Calculated properties

When Nb2CuZn (space group P4/mmm, tetragonal) is calculated with r2SCAN meta-GGA, the unscreened free-electron (Drude) plasma energy is 6.12 eV, the minimum unscreened ħω_p over polarizations is 4.27 eV, the energy of the lowest plasmon mode is 16.03 eV, the solar absorptivity of the opaque material is 38 %, the T_vis of a 10 nm film is 21 % and the hyperbolic bandwidth is 0.00 eV. We ran r2SCAN meta-GGA on La4RhSb (space group C2/c) and found that its formation energy from the elements is -0.8 eV atom⁻¹. When C8H14ClN3O4S (space group P21, monoclinic) is calculated with r2SCAN+rVV10, the ΔE_hull is 186 meV/atom, the cohesive energy is 4.44 eV atom⁻¹ and the ρ_calc is 1.62 g/cm³. We ran r2SCAN meta-GGA on C14 Laves phase TaCo2 and found that its abs(m_spin) on Co (SOC) is 1.63 Bohr magnetons and its total m_s (with SOC) is 3.17 μB per formula unit. We ran r2SCAN+U+rVV10 on Cs2TlCuBr5 (space group Cmc21) and found that its 5p orbital population per Cs atom (occupied states) is 6.0, its occupied Cs 5p band centre relative to the VBM is -7.30 eV, its 6s orbital population per Tl atom (occupied states) is 1.7, its occupied Tl 6s band centre relative to the VBM is -4.33 eV, its 6p orbital population per Tl atom (occupied states) is 1.1 and its 3d orbital population per Cu atom (occupied states) is 9.8. When Rb3NdAc2Te6 (space group C2/m, monoclinic) is calculated with HSE06 hybrid DFT (remark: 4f levels left out), the calculated minimum direct energy gap is 2.68 eV. We ran r2SCAN meta-GGA on Na3PuO4(O2) (space group P21/c, monoclinic) and found that its ΔE_hull is 62 meV/atom, its cohesive energy is 4.31 eV atom⁻¹, its ρ_calc is 5.03 g/cm³ and its formation energy per atom including spin-orbit coupling is -2.014 eV atom⁻¹. When Dy2Pt7In16 (space group Cmmm, orthorhombic) is calculated with r2SCAN meta-GGA, the mean Dy Bader volume is 17.7 Å^3, the mean Pt Bader volume is 25.1 Å^3 and the mean In Bader volume is 20.7 Å^3. When Pr2ScRhO6 (space group P21/c, monoclinic) is calculated with r2SCAN meta-GGA, the mean atomic volume is 13 Å^3/atom. When CuTe (space group P-3m1, trigonal) is calculated with r2SCAN+rVV10, the abs. cross section per particle volume (small sphere in water, 400–700 nm) is 35 μm²/μm³ and the abs. cross section per particle volume (small sphere in water, 700–1350 nm) is 9.2 μm²/μm³. When Mg2Pt2Zn3 (space group C2/m, monoclinic) is calculated with r2SCAN meta-GGA, the bulk modulus B is 94 GPa. We ran r2SCAN meta-GGA on Nb5Zn (space group P4/mmm, tetragonal) and found that its real part of the dielectric function at 633 nm is -7.5 and its imaginary part of the dielectric function at 633 nm is 25. We ran r2SCAN meta-GGA on CsSc(CO3)2 (space group C2/c, monoclinic) and found that its splitting of the top two valence bands is 0.00 eV. We ran r2SCAN meta-GGA on NbRuGe (space group Ima2, orthorhombic) and found that its minimum Ru–Ge interatomic distance is 2.50 Å and its minimum Nb–Ge interatomic distance is 2.64 Å. We ran r2SCAN meta-GGA on CsCrP2S7 (space group C2, monoclinic) and found that its mean Cs Bader volume is 39.2 Å^3, its mean Cr Bader volume is 9.9 Å^3, its mean P Bader volume is 10.3 Å^3 and its mean S Bader volume is 30.4 Å^3. We ran r2SCAN+U shifted to the HSE06 gap on NaCr(SO4)2 (space group P-3, trigonal) and found that its direct-transition absorption onset at α = 1 × 10⁴ cm⁻¹ is 5.09 eV, its calculated onset energy in excess of the band gap E_g is 0.07 eV, its direct-transition absorption onset at α = 10 × 10⁴ cm⁻¹ is 5.36 eV, its linear absorption coefficient (direct transitions, 589 nm) is 0.00 per μm and its ideal solar cell efficiency for a 0.5 μm thick absorber with direct absorption only is 0.0 %. When Ba12P6N (space group R-3, rhombohedral) is calculated with r2SCAN+rVV10, the D(E_F) is 0.39 per eV per atom. When CaNi2Sb (space group R-3m, rhombohedral) is calculated with r2SCAN meta-GGA, the real part of the dielectric function at 633 nm is 0.61 and the imaginary part of the dielectric function at 633 nm is 10. We ran r2SCAN meta-GGA on Sc4AsSe4 (space group I4/m, tetragonal) and found that its bulk modulus B is 67 GPa. When RbAgHgSe2 (space group C2/m) is calculated with r2SCAN+rVV10, the minimum Hg–Se interatomic distance is 2.57 Å, the minimum Ag–Se interatomic distance is 2.63 Å and the minimum Rb–Se interatomic distance is 3.38 Å. We ran r2SCAN+U shifted to the HSE06 gap on LaTiSi2O7 (space group C2) and found that its n_∞ is 1.80, its high-frequency relative permittivity is 3.25, its real part of the complex refractive index at 589 nm is 1.83, its Δn(λ → ∞) is 0.065, its birefringence at 589 nm is 0.069 and its Abbe number V_d is 43. When BaCuP (space group P213) is calculated with r2SCAN meta-GGA, the 5p orbital population per Ba atom (occupied states) is 6.0, the occupied Ba 5p band centre relative to the VBM is -13.53 eV, the 3d orbital population per Cu atom (occupied states) is 9.8, the occupied Cu 3d band centre relative to the VBM is -2.78 eV, the 3p orbital population per P atom (occupied states) is 4.7 and the occupied P 3p band centre relative to the VBM is -2.54 eV. When VRh (space group Cmmm) is calculated with r2SCAN meta-GGA, the plasma frequency is 3.53 eV, the r.m.s. Fermi speed is 3.80 ×10⁵ m/s, the ρλ is 16.5 ×10⁻¹⁶ Ω m², the plasma frequency along the direction where it is lowest is 2.99 eV, the highest plasma frequency ω_p in any direction is 4.36 eV and the electrical resistivity times electron mean free path (ρ·λ) for transport along the best axis is 11.2 ×10⁻¹⁶ Ω m². We ran HSE06 hybrid DFT on Li3Tl3MnCl8 (space group R-3m) and found that its maximum absolute local magnetic moment on Mn (atomic-sphere integration) is 4.51 Bohr magnetons.